First-principles data

r²SCAN on HSE06 geometries run on monoclinic ZrO2 [P21/c], Ca on Zr's site, charge -1, spin 1/2, about C1 symmetry, nucleus: O with 3 Zr at 2.05 to 2.22 Å, 2.68 Å from the atom with the most spin (remark: this charge is never the stable one; in a test radical the isotropic part was over 25% off the all-electron value) finished: Fermi contact hyperfine coupling a_iso of ¹⁷O = -15.3 MHz, anisotropic ¹⁷O hyperfine coupling constant b (A∥ = a + 2b) = -12.6 MHz
hybrid DFT (HSE06) run on theta-aluminium oxide, Si_Al–v_O pair, charge 0, spin 1/2, on the Al site with 4 O at a mean 1.77 Å and the O site with 3 Al at a mean 1.79 Å, about C1 symmetry, nucleus: O with 4 Al at 1.79 to 2.01 Å, 2.01 Å from the atom with the most spin finished: Fermi contact hyperfine coupling a_iso of ¹⁷O = -51.6 MHz, anisotropic ¹⁷O hyperfine coupling constant b (A∥ = a + 2b) = -5.30 MHz, ¹⁷O quadrupole coupling constant = -1.21 MHz, ηQ = 0.14, net unpaired spin inside the atomic Voronoi polyhedron = 0.048 electrons, s-orbital spin population in the atom's PAW sphere = 0.006 electrons
r²SCAN on HSE06 geometries run on m-hafnium dioxide, N_O–Sn_Hf pair, charge 0, spin 1/2, on the O site with 3 Hf at a mean 2.08 Å, about C1 symmetry, nucleus: O with 3 Hf at 2.04 to 2.15 Å, 2.75 Å from the atom with the most spin (remark: this charge is never the stable one; in a test radical the isotropic part was over 25% off the all-electron value) finished: Fermi contact hyperfine coupling a_iso of ¹⁷O = -15.7 MHz, anisotropic ¹⁷O hyperfine coupling constant b (A∥ = a + 2b) = -7.04 MHz
PBEsol on HSE06 geometries run on α-quartz silicon dioxide [P3221], Sn_Si–Cu_i pair, charge 0, spin 1/2, about C1 symmetry, nucleus: O with 1 Si at 1.59 Å and 1 Sn at 1.97 Å, 1.97 Å from the atom with the most spin (remark: this charge is never the stable one) finished: Fermi contact hyperfine coupling a_iso of ¹⁷O = -103 MHz, anisotropic ¹⁷O hyperfine coupling constant b (A∥ = a + 2b) = -22.5 MHz, ¹⁷O quadrupole coupling constant = -4.18 MHz, net unpaired spin inside the atomic Voronoi polyhedron = 0.143 electrons
PBEsol on HSE06 geometries run on HfZrO4 (hafnium zirconate) [Pc], Sc_Hf–Sr_Hf pair, polar orthorhombic phase, Hf and Zr in alternate (001) planes, charge 0, spin 1/2, about C1 symmetry, nucleus: O with 2 Hf at 2.04 to 2.13 Å and 1 Zr at 2.16 Å, 4.56 Å from the atom with the most spin (remark: a lower, rearranged state exists) finished: Fermi contact hyperfine coupling a_iso of ¹⁷O = -2.17 MHz, anisotropic ¹⁷O hyperfine coupling constant b (A∥ = a + 2b) = -5.35 MHz, ¹⁷O quadrupole coupling constant = 1.05 MHz, net unpaired spin inside the atomic Voronoi polyhedron = 0.034 electrons
DD-PBE0 on HSE06 geometries run on B1 magnesia, Li_Mg center, charge 0, spin 1/2, about C4v symmetry, nucleus: O with 5 Mg at 2.14 to 2.21 Å and 1 Li at 2.30 Å, with the most spin (remark: HSE06, which gave the structure, may spread the hole too far) finished: Fermi contact hyperfine coupling a_iso of ¹⁷O = -44.6 MHz, anisotropic ¹⁷O hyperfine coupling constant b (A∥ = a + 2b) = -115 MHz, ¹⁷O quadrupole coupling constant = -15.2 MHz, net unpaired spin inside the atomic Voronoi polyhedron = 0.764 electrons
PBEsol on HSE06 geometries run on hafnon (hafnium orthosilicate), Sn_Hf center, charge +1, spin 1/2, about C1 symmetry, nucleus: O with 1 Si at 1.60 Å and 2 Hf at 2.11 to 2.26 Å, 2.63 Å from the atom with the most spin finished: Fermi contact hyperfine coupling a_iso of ¹⁷O = -0.99 MHz, anisotropic ¹⁷O hyperfine coupling constant b (A∥ = a + 2b) = -7.17 MHz, ¹⁷O quadrupole coupling constant = -2.00 MHz, net unpaired spin inside the atomic Voronoi polyhedron = 0.044 electrons
PBEsol on HSE06 geometries run on wurtzite zinc(II) oxide [P63mc], Li_Zn–N_O pair, charge -1, spin 1/2, about C3v symmetry, nucleus: O with 1 Li at 1.92 Å and 3 Zn at 1.93 to 1.94 Å, 3.35 Å from the atom with the most spin, mean of 3 alike finished: Fermi contact hyperfine coupling a_iso of ¹⁷O = -0.76 MHz, anisotropic ¹⁷O hyperfine coupling constant b (A∥ = a + 2b) = -1.75 MHz, ¹⁷O quadrupole coupling constant = 2.85 MHz, net unpaired spin inside the atomic Voronoi polyhedron = 0.009 electrons
r²SCAN on HSE06 geometries run on β-Ga2O3 [C2/m], F on O's site next to Li on Ga's site, charge +2, spin 3/2, on the Ga site with 4 O at a mean 1.84 Å and the O site with 4 Ga at a mean 2.01 Å, about Cs symmetry, nucleus: O with 3 Ga at 1.86 to 1.97 Å, 4.91 Å from the atom with the most spin, mean of 2 alike (remark: the ground state is unsure; in a test radical the isotropic part was over 25% off the all-electron value) finished: Fermi contact hyperfine coupling a_iso of ¹⁷O = -14.6 MHz, anisotropic ¹⁷O hyperfine coupling constant b (A∥ = a + 2b) = -9.49 MHz
DD-PBE0 on HSE06 geometries run on zircon-type ZrSiO4, v_O–v_O pair, charge -1, spin 1/2, about C2 symmetry, nucleus: O with 1 Si at 1.64 Å and 2 Zr at 2.12 to 2.23 Å, 2.23 Å from the atom with the most spin, mean of 2 alike (remark: this charge is never the stable one) finished: Fermi contact hyperfine coupling a_iso of ¹⁷O = 0.12 MHz, anisotropic ¹⁷O hyperfine coupling constant b (A∥ = a + 2b) = -1.64 MHz, ¹⁷O quadrupole coupling constant = -3.31 MHz, net unpaired spin inside the atomic Voronoi polyhedron = 0.026 electrons
hybrid DFT (HSE06) run on antiferrodistortive strontium titanium oxide, Ag_Ti center, charge -2, spin 1/2, about Ci symmetry, nucleus: O with 2 Ti at 1.88 to 2.01 Å and 2 Sr at 2.57 to 2.65 Å, 5.9 Å from the atom with the most spin, mean of 2 alike (remark: some of the distortion may be the host's own) finished: Fermi contact hyperfine coupling a_iso of ¹⁷O = -2.42 MHz, anisotropic ¹⁷O hyperfine coupling constant b (A∥ = a + 2b) = -0.63 MHz, ¹⁷O quadrupole coupling constant = -0.86 MHz, ηQ = 0.31, net unpaired spin inside the atomic Voronoi polyhedron = 0.003 electrons, site-projected net spin of p character (PAW sphere) = 0.003 electrons
DD-PBE0 on HSE06 geometries run on hexagonal lanthanum(III) oxide, N_O–N_O pair, charge +3, spin 1/2, on the O site with 4 La at a mean 2.39 Å and the O site with 4 La at a mean 2.39 Å, about Ci symmetry, nucleus: O with 4 La at 2.37 to 2.45 Å, 2.86 Å from the atom with the most spin, mean of 2 alike finished: Fermi contact hyperfine coupling a_iso of ¹⁷O = -2.96 MHz, anisotropic ¹⁷O hyperfine coupling constant b (A∥ = a + 2b) = -1.85 MHz, ¹⁷O quadrupole coupling constant = -0.53 MHz, net unpaired spin inside the atomic Voronoi polyhedron = 0.012 electrons